r2SCAN meta-GGA predicts that an In atom (bonded to 6 O; 2.61 Å from the defect) at interstitial H (charge +1; as a hydroxyl; nearest metals Ga at 2.4 Å, Ga at 2.5 Å, In at 2.6 Å, In at 2.6 Å and In at 2.7 Å) in In-Ga-O in the amorphous phase (In:Ga at. ratio 1:1) (remark: such values missed their lab check, which had only other elements; a learned potential made the glass; the sign means little, as η is near 1) has a quadrupole coupling C_Q of ¹¹⁵In of -254 MHz and a field-gradient asymmetry η of 0.95.

HSE06 on r2SCAN geometries predicts that an In atom (bonded to 5 O at 2.08 to 2.15 Å) in In-Ga-O in the amorphous phase (In:Ga at. ratio 2:1) (defect-free, melt-quenched sample 8) (remark: such values missed their lab check, which had only other elements; a learned potential made the glass) has a quadrupole coupling C_Q of ¹¹⁵In of 237 MHz.

HSE06 on r2SCAN geometries predicts that an In atom (bonded to 6 O; 3.67 Å from the defect) at an O vacancy with one H 2.3 Å away (charge -1; as H on metal; the missing O was bonded to 2 In and 2 Ga; the metals nearest to the vacant site are In at 1.8 Å, Ga at 2.2 Å, In at 2.4 Å, Ga at 2.4 Å and In at 2.8 Å) in amorphous oxide with a metal composition of In:Ga:Zn = 3:2:1 (remark: such values missed their lab check, which had only other elements; a learned potential made the glass; metals trap two of the electrons, and in HSE06 such forms are almost never as stable as charge +1) has a quadrupole coupling C_Q of ¹¹⁵In of 128 MHz.

r2SCAN meta-GGA gives an In atom (neighbours O at 2.05, 2.09, 2.10, 2.14 and 2.40 Å; nearest metal Zn at 2.95 Å; 3.5 Å from the defect) at interstitial H (charge +1; as a hydroxyl; nearest metals Zn at 2.4 Å, In at 2.6 Å, In at 2.8 Å, In at 2.8 Å and In at 3.4 Å) in In-Zn-O in the amorphous phase (In:Zn at. ratio 2:1) (remark: such values missed their lab check, which had only other elements; a learned potential made the glass; includes a lasting rearrangement of the glass) a quadrupole coupling C_Q of ¹¹⁵In of -250 MHz and a field-gradient asymmetry η of 0.62.

HSE06 on r2SCAN geometries gives an In atom (bonded to 5 O at 2.02 to 2.23 Å) in amorphous In-Ga-Zn oxide (In:Ga:Zn = 4:1:1) (defect-free, quenched sample 6) (remark: such values missed their lab check, which had only other elements; a learned potential made the glass; the sign means little, as η is near 1) a quadrupole coupling C_Q of ¹¹⁵In of -173 MHz.

HSE06 on r2SCAN geometries predicts that an In atom (bonded to 6 O; 3.95 Å from the defect) at an O vacancy (charge 0; the missing O was bonded to 4 In; nearest metals In at 1.7 Å, In at 2.3 Å, In at 2.6 Å, In at 2.7 Å and Ga at 2.9 Å) in In-Ga-O in the amorphous phase (In:Ga at. ratio 3:1) (remark: such values missed their lab check, which had only other elements; a learned potential made the glass; it may ionize in a larger cell) has a quadrupole coupling C_Q of ¹¹⁵In of 176 MHz.

LAK on r2SCAN geometries predicts that an In atom (bonded to 5 O; 3.43 Å from the defect) at an O vacancy holding one H (charge +1; as H on metal; the missing O was bonded to 4 In; nearest metals In at 2.0 Å, In at 2.4 Å, In at 2.4 Å, In at 2.9 Å and In at 3.4 Å) in amorphous In-Zn oxide (In:Zn = 5:1) (remark: such values missed their lab check, which had only other elements; a learned potential made the glass) has a quadrupole coupling C_Q of ¹¹⁵In of 192 MHz.

r2SCAN meta-GGA gives an In atom (bonded to 6 O; 3.91 Å from the defect) at interstitial H (charge -1; as H on metal; nearest metals Zn at 1.6 Å, In at 1.9 Å, Ga at 2.5 Å, Ga at 3.0 Å and Ga at 3.4 Å) in amorphous oxide with a metal composition of In:Ga:Zn = 1:1:2 (remark: such values missed their lab check, which had only other elements; a learned potential made the glass; usually not the lowest form at this charge; includes a lasting rearrangement of the glass) a quadrupole coupling C_Q of ¹¹⁵In of 130 MHz and a field-gradient asymmetry η of 0.50.

HSE06 on r2SCAN geometries predicts that an In atom (bonded to 5 O and 1 H; to 6 O without the defect; 1.96 Å from the defect) at an O vacancy holding two H (charge 0; as two H on metals; the missing O was bonded to 3 In and 1 Zn; nearest metals In at 2.0 Å, In at 2.1 Å, Zn at 2.5 Å, In at 2.6 Å and Zn at 3.2 Å) in amorphous oxide with a metal composition of In:Ga:Zn = 2:1:3 (remark: such values missed their lab check, which had only other elements; a learned potential made the glass) has a quadrupole coupling C_Q of ¹¹⁵In of 105 MHz.

r2SCAN meta-GGA gives an In atom (bonded to 6 O; 2.74 Å from the defect) at interstitial H (charge -1; as a hydroxyl; nearest metals Zn at 2.3 Å, Zn at 2.5 Å, Zn at 2.7 Å, In at 2.7 Å and In at 2.7 Å) in In-Zn-O in the amorphous phase (In:Zn at. ratio 1:3) (remark: such values missed their lab check, which had only other elements; a learned potential made the glass; it may ionize in a larger cell; metals trap two of the electrons, and in HSE06 such forms are almost never as stable as charge +1) a quadrupole coupling C_Q of ¹¹⁵In of 178 MHz and a field-gradient asymmetry η of 0.46.

r2SCAN meta-GGA gives an In atom (bonded to 4 O; 3.52 Å from the defect) at interstitial H (charge +1; as a hydroxyl; nearest metals Ga at 2.4 Å, Ga at 2.7 Å, Ga at 2.7 Å, Ga at 3.4 Å and In at 3.5 Å) in amorphous oxide with a metal composition of In:Ga:Zn = 2:3:1 (remark: such values missed their lab check, which had only other elements; a learned potential made the glass) a quadrupole coupling C_Q of ¹¹⁵In of 190 MHz and a field-gradient asymmetry η of 0.62.

r2SCAN meta-GGA predicts that an In atom (neighbours O at 2.01, 2.02, 2.12, 2.33 and 2.43 Å; nearest metal In at 3.14 Å; 3.89 Å from the defect) at interstitial H (charge +1; as a hydroxyl; nearest metals Ga at 2.3 Å, Ga at 2.6 Å, In at 2.8 Å, Zn at 2.9 Å and In at 3.0 Å) in InGaZnO4 (amorphous, quench rate = 3 K/ps) (remark: such values missed their lab check, which had only other elements; a learned potential made the glass; includes a lasting rearrangement of the glass; the sign means little, as η is near 1) has a quadrupole coupling C_Q of ¹¹⁵In of -310 MHz and a field-gradient asymmetry η of 0.97.